Computed values

- SiGe(112̄0) in R3̄m, 6.0 Å film, hydrogen-capped: PBEsol (remark: doubtful: it includes the strain energy of another functional's geometry) surface energy relative to the bulk and H2 molecules 0.253 J/m²
- Si-XII(101̄0), 8.9 Å film, hydrogen-capped: PW91 (remark: doubtful: it includes the strain energy of another functional's geometry) surface energy relative to the bulk and H2 molecules -0.033 J/m²
- R8 Ge in R-3, (10-10) surface, 3.6 Å film, hydrogen-capped: PET-OMat-S (machine-learned potential) surface energy relative to the bulk and H2 molecules 0.185 J/m²